Calculated properties

Crystal & System & Functional & Remark & O 1s CLS vs. C-bonded O in gas-phase CF$_3$COOH (WF of the adsorbate-free surface added) [eV] \\
\hline
bare (100) face of TiN & O atom (in C2F3O2; bonded to C, and to Ti of the surface; one of 2 alike) of reacted CF3COOH (split into C2F3O2 (on Ti) and H (on N)), areal coverage of 0.86 per square nanometer & PBEsol ΔSCF on r2SCAN+rVV10 geometries & not checked against measurements; other products may be lower & -4.32 \\